crystal; system; functional; remark; initial-state oxygen 1s core-electron binding energy minus its mean value in the film without defects [eV]
amorphous InGaZnO4 generated with a cooling rate of 3 K/ps; O atom (neighbours Ga at 1.89 Å (which has 5 O), Zn at 2.11 Å (5 O), In at 2.13 Å (6 O), In at 2.25 Å (6 O)), defect-free, quenched sample 8; r2SCAN; "not checked against measurements; a learned potential made the glass"; 0.22